α-quartz silicon dioxide (P3_221) by r²SCAN => magnetic moment 0.00 μB/atom
hexagonal Nb9Zn3Ga2C4 (P-6m2) by r²SCAN => magnetic moment 0.00 μB/atom
D022 vanadium trialuminide (I4/mmm) by r²SCAN => magnetic moment 0.00 μB/atom
tetragonal Mg5Al2Te8 (I-4m2) by r2SCAN+rVV10 => magnetic moment 0.00 μB/atom
tetragonal Ti2WIn (P4/mmm) by r²SCAN => magnetic moment 0.00 μB/atom
tetragonal Mg4Zn4TeS7 (P-4m2) by r²SCAN => magnetic moment 0.00 μB/atom
monoclinic Bi3Re2O9 (C2/m) by r²SCAN => magnetic moment 0.00 μB/atom
trigonal ZnCr5S6 (P-31m) by r²SCAN (remark: the magnetic order is undecided) => magnetic moment 0.34 μB/atom
cubic MgZr3N (Pm-3m) by r²SCAN => magnetic moment 0.00 μB/atom
cubic perovskite YRh3B by r²SCAN (remark: the magnetic order is undecided) => magnetic moment 0.11 μB/atom
Hf9HgSn2 (P4/mmm) by r²SCAN => magnetic moment 0.00 μB/atom
tetragonal HfTa2 (I4/mmm) by r²SCAN => magnetic moment 0.00 μB/atom
NaLaO2 (I41/amd) by r²SCAN => magnetic moment 0.00 μB/atom
hexagonal NaCuS (P6_3/mmc) by r²SCAN => magnetic moment 0.00 μB/atom
trigonal Ta6CN2 (P312) by rev-vdW-DF2 => magnetic moment 0.00 μB/atom
cubic Zr3AlO (Pm-3m) by r²SCAN (remark: the magnetic order is undecided) => magnetic moment 0.15 μB/atom